Crystal, Space group, Case, Method, Remark, Result
Cu2ZnSiSe3Te, "Cm, #8", -, DFT-r2SCAN, -, a-axis length 8.013 angstrom; lattice constant b 7.930 angstrom; unit-cell edge length c 6.890 angstrom
Cu5Al2Si, "I4/mmm, #139", -, MACE-MPA-0 (machine-learned potential), -, elastic constant C44 55.95 GPa; Poisson's ratio (Voigt–Reuss–Hill average) 0.353; longitudinal acoustic velocity (polycrystalline average) 5.316 km/s; shear sound speed (polycrystalline) 2.535 km/s; Debye temperature from elastic wave velocities 364.5 K
CoPt3Cu3, "R3m, #160", -, DFT-PBEsol, without LO-TO splitting, highest-frequency Γ mode without LO–TO splitting 275 cm^-1
Ba2Bi2O2Te3(0 1 0), "C2/m, #12", 4.3 Å thick film, DFT-r2SCAN, -, mean nearest-neighbor separation 2.436 angstrom; film thickness measured between the outermost atomic centers 2.329 angstrom; closest atom–atom distance 2.103 angstrom
Zr2TiAl3, "P63/mmc, #194", -, DFT-r2SCAN, -, a-axis length 5.413 angstrom; unit-cell edge length c 8.701 angstrom
Ta3TiV2C6, P3m1, "neutral Ta vacancy (site 3 of 3), 48-atom cell", BLYP, -, density of states within about 0.4 eV of the Fermi energy 0.365 states/eV per atom
BiCrF6, "R-3, #148", "neutral Cr self-interstitial (Cr_i), 32 atoms per supercell", DFT-HSE06, -, cell spin magnetic moment 18 μB; largest single-site spin moment (m_max) 3.308 μB
Gd2ZnO4, C2/m, -, SOGGA11, -, largest single-site spin moment (m_max) 6.780 μB
LaAuSi(11-20), "P-6m2, #187", 10.8 Å thick film, r²SCAN+D3(BJ), -, calculated bandgap 0.00 eV
inverse Heusler Mn2CoGa(1 1 0), "F-43m, #216", 4.0 Å thick film, DFT-r2SCAN, -, density of states within about 0.2 eV of the Fermi energy 0.649 states/eV per atom; spin polarization near EF -38.13 %; largest single-site spin moment (m_max) 4.090 μB
MgAgInSe3(0 1 0), "Cm, #8", 8.5 Å thick film, DFT-r2SCAN, -, calculated bandgap 1.83 eV
K2AuP, Cmcm, "Se substituting for P, 1 in 8", AM05, -, calculated largest Eg near the Fermi energy 0.682 eV; calculated ε(lowest unoccupied) − ε(highest occupied) 0.000 eV
LaRhNiSnAs, "P4/nmm, #129", -, DFT-HSE06, doubtful: it includes the strain energy of another functional's geometry, E_form -0.97 eV per atom
barium sulphate (BaSO4), "Pnma, #62", "(1 0 0) surface, 13.3 Å thick film", DFT-r2SCAN, -, surface energy σ 0.66 J m-2
MgLa2PtO6(0 1 0), "P21/c, #14", 8.5 Å thick film, DFT-r2SCAN, -, CBM depth below vacuum 4.61 eV
Hf2ZrNi4Si4, "Immm, #71", -, DFT-HSE06, -, density of states within about 0.4 eV of the Fermi energy 0.239 states/eV per atom